{"compound": "interstitial C near the interface of SiO2 on 4H-SiC(11-20)", "system": "2.5 Å into the amorphous SiO2 from interface 2, bonded to 2 O + 1 Si at charge +2, bonded to 2 O + 1 Si at charge -2", "method": "TASK", "remark": "one site in one model; includes a wider rearrangement of the stack; its rebonding leaves an atom further out short of a bond; the same calculation in HSE06 missed its lab check", "defect level (0/-1) above EV of 4H-SiC [eV]": 2.70}
{"compound": "a-SiO2 with OH coverage of 4.1 nm⁻²", "system": "adsorbed product of the step O-H* + Sn(NMe2)4 → O-Sn(NMe2)3* + HNMe2, areal coverage of 0.69 per square nanometer", "method": "r2SCAN on r2SCAN+rVV10 geometries", "remark": "one small patch, and a learned potential made the glass; the surface is metastable, as it has a lower form; the product may have lower forms", "adsorption-induced vacuum level shift ΔE_vac (relative to the surface without adsorbate) [eV]": -0.69}
{"compound": "α-aluminium oxide", "space_group": "R-3c", "system": "Ca–vacancy defect pair (Ca_{Al}–V_{O}), charge +2, spin 1/2, about C1 symmetry, nucleus: O with 3 Al at 1.84 to 1.91 Å and 1 Ca at 2.33 Å, 2.67 Å from the atom with the most spin", "method": "HSE", "isotropic ¹⁷O hyperfine constant A_iso [MHz]": -3.68, "¹⁷O anisotropic HFCC A_aniso (A∥ = A_iso + 2A_aniso) [MHz]": -4.45, "nuclear quadrupole coupling constant of ¹⁷O [MHz]": 2.86, "quadrupolar asymmetry parameter ηQ": 0.32, "N↑ − N↓ in the atom's Voronoi cell [electrons]": 0.023, "s contribution to the site's PAW-sphere spin magnetisation [electrons]": 0.001}
{"compound": "adsorbate-free Co (0001) facet", "system": "surface Co atom (bonded to 9 Co, and to Cl of the adsorbate; level with the adsorbate-free surface's top heavy atom; one of 8 alike) beside reacted InCl3 (split into In (on Co) and 3 × Cl (on Co)), areal coverage of 1.19 per square nanometer", "method": "r2SCAN ΔSCF on r2SCAN+rVV10 geometries", "remark": "its lab check passed, but had no case like this; other products may be lower; about the mean of a spin-split line", "ΔBE(Co 2p3/2) vs. the substrate peak [eV]": -0.13, "initial-state component of the Co 2p3/2 binding energy shift with respect to the substrate line [eV]": -0.14, "final-state (screening) contribution to the Co 2p3/2 binding energy shift from the substrate line [eV]": 0.01}
{"compound": "the fifth intermediate in the aqueous cleavage of the Si-N bond of Si(OSiH3)(NH2)2-NHSiH3 (a cluster model of silicon oxynitride) by H3PO4 with H3O⁺", "system": "3 further explicit waters, etchant at 1 mol/L, its parts already together, associative path; at this point: adduct", "method": "B3LYP-D4/C-PCM", "interatomic distance r(Si-N) for the bond to the departing group [Å]": 1.837}
{"compound": "amorphous phase of In-Ga-Zn-O with 2:1:3 cation stoichiometry", "system": "Ga atom (bonded to 4 O at 1.81 to 1.88 Å), defect-free quenched configuration #5", "method": "r2SCAN with semicore states", "remark": "such values missed their lab check; a learned potential made the glass", "NQCC C_Q for Ga-71 [MHz]": -20.1}
{"compound": "amorphous phase of In-Ga-Zn-O with 1:2:1 cation stoichiometry", "system": "O atom (bonded to 1 In, 1 Ga and 1 Zn; 2.05 Å from the defect) at interstitial H (charge +1; as a hydroxyl; nearest metals Ga at 2.5 Å, Zn at 2.5 Å, Zn at 2.6 Å, In at 2.8 Å and Ga at 3.0 Å)", "method": "r²SCAN", "remark": "not checked against measurements; a learned potential made the glass; without the cell's charged background, about 0.2 eV higher per unit of positive charge; with the core hole its sign may differ", "initial-state O 1s core-level shift (CLS) from the mean O binding energy in the defect-free film [eV]": 0.32, "initial-state ΔBE(O 1s) vs. the same atom without the defect [eV]": 0.20}
{"compound": "amorphous phase of In-Ga-Zn-O with 1:4:1 cation stoichiometry", "system": "Zn atom (bonded to 5 O; 3.02 Å from the defect) at an O vacancy holding one H (charge +1; as H on metal; the missing O was bonded to 2 Ga; nearest metals Ga at 1.8 Å, Ga at 2.4 Å, Zn at 2.7 Å, Ga at 2.9 Å and Zn at 3.0 Å)", "method": "r²SCAN", "remark": "such values missed their lab check; a learned potential made the glass; the sign means little, as η is near 1", "⁶⁷Zn quadrupole coupling constant (C_Q) [MHz]": -12.2, "ηQ": 0.98}
{"compound": "ZnS", "space_group": "F-43m", "system": "Hg on Zn's site at the intrinsic stacking fault on (111), charge 0", "method": "HSE06 on r2SCAN geometries", "remark": "not checked against measurements", "segregation energy at the site closest to the fault plane (negative = bound) [eV]": -0.003, "segregation energy at the lowest-energy site near the fault (negative = bound) [eV]": -0.008}
{"compound": "the second transition state in the aqueous cleavage of the Si-N bond of SiF2-NH in the ring SiF2NH(SiH2NH) (a cluster model of silicon nitride) by water", "system": "3 further explicit waters, in pure water, associative path; at this point: 3 H transfers", "method": "ωB97M-V/SMD//B3LYP-D4", "Wiberg bond order between the central Si and the leaving N": 0.56, "net atomic charge of the silicon centre from intrinsic atomic orbitals [e]": 1.88, "IAO charge on the leaving N [e]": -1.18}
{"compound": "amorphous Ga-Zn oxide (Ga:Zn = 2:1)", "system": "O atom (bonded to 1 Ga and 2 Zn; 2.35 Å from the defect) at an O vacancy holding two H (charge 0; as two H on metals; the missing O was bonded to 2 Ga and 2 Zn; nearest metals Zn at 1.7 Å, Ga at 2.0 Å, Ga at 2.2 Å, Zn at 2.4 Å and Zn at 3.5 Å)", "method": "LAK on r2SCAN geometries", "remark": "such values missed their lab check; a learned potential made the glass", "nuclear quadrupole coupling constant C_Q of ¹⁷O [MHz]": 5.58}
{"compound": "h-boron nitride", "space_group": "P63/mmc", "system": "antisite B on the N sublattice (B_{N}), at the measured lattice, charge +1, spin 1/2, about C1 symmetry, nucleus: N with 3 B at 1.44 to 1.47 Å, 2.56 Å from the atom with the most spin", "method": "HSE", "remark": "the state is in doubt", "isotropic ¹⁴N hfcc [MHz]": 14.5, "axial part b of the ¹⁴N hyperfine interaction (A∥ = a_iso + 2b) [MHz]": 3.54, "¹⁴N nuclear quadrupole coupling constant [MHz]": -0.33, "quadrupolar asymmetry parameter ηQ": 0.47, "N↑ − N↓ in the atom's Voronoi cell [electrons]": 0.056, "s contribution to the site's PAW-sphere spin magnetisation [electrons]": 0.005}
{"compound": "hydroxylated monoclinic HfO2(-111), with 2.3 terminal OH and 2.3 bridging OH per nm²", "system": "band of the O-H stretch of OH bonded to Hf (one mode per cell) at the reacting site before the step O-H* + ZrCl4 → O-ZrCl3* + HCl, 1.3 nm² cell", "method": "rev-vdW-DF2", "remark": "such values missed their lab check in r2SCAN+rVV10", "ν̃_harm [cm⁻¹]": 3684}
{"compound": "wurtzite gallium mononitride", "system": "Ag incorporated on the Ga sublattice (Ag_{Ga}), charge 0, spin 1, about Cs symmetry, nucleus: Ga with 4 N at 1.94 to 1.95 Å, 1.94 Å from the atom with the most spin, mean of 2 alike, the higher in axial coupling's size of 2 such", "method": "DD-PBE0 on HSE06 geometries", "nuclear quadrupole coupling constant (NQCC) of gallium-69 [MHz]": 7.62, "N↑ − N↓ in the atom's Voronoi cell [electrons]": 0.000}
{"compound": "gaseous AlMe3(AsH3)", "system": "name: (arsine)trimethylaluminium", "method": "binary-encounter-Bethe (BEB) theory on Hartree-Fock orbitals with an ωB97M-V threshold", "remark": "this method missed its lab check", "peak value of the total electron ionisation cross-section Q_ion [Å²]": 17.8}
{"compound": "amorphous phase of In-Ga-Zn-O with 5:1:6 cation stoichiometry", "system": "Zn atom (bonded to 5 O; 3.78 Å from the defect) at an O vacancy (charge 0; the missing O was bonded to 3 In; nearest metals In at 1.5 Å, In at 2.2 Å, In at 2.6 Å, In at 3.5 Å and Zn at 3.5 Å)", "method": "HSE06 on r2SCAN geometries", "remark": "such values missed their lab check; a learned potential made the glass; includes a lasting rearrangement of the glass", "⁶⁷Zn quadrupole coupling constant (C_Q) [MHz]": -25.0}